{"compound": "a-Si₃₂Te₆₃Se₅", "method": "r2SCAN+rVV10", "remark": "a learned potential made the glass", "dielectric constant (electronic part)": 8.28, "static dielectric constant": 11.0}
{"compound": "amorphous Si64Ba36 oxide", "method": "r2SCAN+rVV10", "remark": "a learned potential made the glass", "dielectric constant (electronic part)": 2.67, "static dielectric constant": 8.97}
{"compound": "amorphous Si66Ca34 oxynitride with 7% N", "method": "r2SCAN+rVV10", "remark": "a learned potential made the glass", "dielectric constant (electronic part)": 2.62, "static dielectric constant": 7.57}
{"compound": "a-Al₀.₉₅Si₀.₀₅O₁.₀₅₃N₀.₃₁₅", "method": "r2SCAN+rVV10", "remark": "a learned potential made the glass", "dielectric constant (electronic part)": 3.11, "static dielectric constant": 9.06}
{"compound": "amorphous 78.8SiO₂·18.2Na₂O·3B₂O₃", "method": "r2SCAN+rVV10", "remark": "a learned potential made the glass", "dielectric constant (electronic part)": 2.26, "static dielectric constant": 5.53}
{"compound": "amorphous 51ZrO₂·49PbO", "method": "r2SCAN+rVV10", "remark": "a learned potential made the glass", "dielectric constant (electronic part)": 4.63, "static dielectric constant": 22.1}
{"compound": "amorphous Ta48Ti27La25 oxide", "method": "r2SCAN+rVV10", "remark": "a learned potential made the glass", "dielectric constant (electronic part)": 4.48, "static dielectric constant": 24.1}
{"compound": "amorphous 80TeO₂-5Li₂O-15Nb₂O₅ (mol%)", "method": "r2SCAN+rVV10", "remark": "a learned potential made the glass", "dielectric constant (electronic part)": 4.50, "static dielectric constant": 26.8}
{"compound": "amorphous Ti88Y12 oxide", "method": "r2SCAN+rVV10", "remark": "a learned potential made the glass", "dielectric constant (electronic part)": 5.43, "static dielectric constant": 30.4}
{"compound": "amorphous 61.5HfO₂·35.9SrO·2.6Sc₂O₃", "method": "r2SCAN+rVV10", "remark": "a learned potential made the glass", "dielectric constant (electronic part)": 3.78, "static dielectric constant": 16.2}
{"compound": "a-Zr₀.₅₄Hf₀.₃₈Ba₀.₀₈O₁.₂₈N₀.₄₂₇", "method": "r2SCAN+rVV10", "remark": "a learned potential made the glass", "dielectric constant (electronic part)": 5.22, "static dielectric constant": 24.5}
{"compound": "a-Ge₄₄Sb₁₇Se₃₉", "method": "r2SCAN+rVV10", "remark": "a learned potential made the glass", "dielectric constant (electronic part)": 16.2, "static dielectric constant": 25.4}
{"compound": "a-SiO₀.₆₃₃N₀.₉₁₁", "method": "r2SCAN+rVV10", "remark": "a learned potential made the glass", "dielectric constant (electronic part)": 3.33, "static dielectric constant": 6.80}
{"compound": "amorphous 72.6SiO₂·17.2Y₂O₃·10.2Al₂O₃", "method": "r2SCAN+rVV10", "remark": "a learned potential made the glass", "dielectric constant (electronic part)": 2.73, "static dielectric constant": 7.65}
{"compound": "a-(Al₂O₃)₀.₇₅(Y₂O₃)₀.₂₅", "method": "r2SCAN+rVV10", "remark": "a learned potential made the glass", "dielectric constant (electronic part)": 3.14, "static dielectric constant": 11.7}
{"compound": "amorphous Hf76Si17Al7 oxide", "method": "r2SCAN+rVV10", "remark": "a learned potential made the glass", "dielectric constant (electronic part)": 3.86, "static dielectric constant": 16.0}